We ran DFT (r2SCAN) on 6H-Ba3SrTa2O9 (10-14) and found that its surface energy is 0.8 J/m2.

We ran DFT (r2SCAN) on thallium indium sulfide-III (0001) and found that its surface energy is 0.2 J/m2.

We ran DFT (PBEsol) on the (211) surface of Zr3P (space group P42/n) and found that its surface energy is 2.0 J/m2.

We ran DFT (r2SCAN) on the (01-12) surface of MgCN2 (space group R-3m) and found that its surface energy is 0.6 J/m2.

When the (111) surface of HfO2 (space group Pca21) is calculated with r2SCAN+rVV10, the surface energy is 1.7 J/m2.

We ran DFT (r2SCAN) on RbNa2SbSe4 (100) (space group I-42m, #121) and found that its surface energy is 0.3 J/m2.

We ran DFT (r2SCAN) on Ag2MgGeO4 (123) (space group I-4, #82) (remark: may be polar) and found that its surface energy is 1.1 J/m2.

When the (10-10) surface of NiAsO3 (space group P-31m) is calculated with r2SCAN+U, the surface energy is 0.8 J/m2.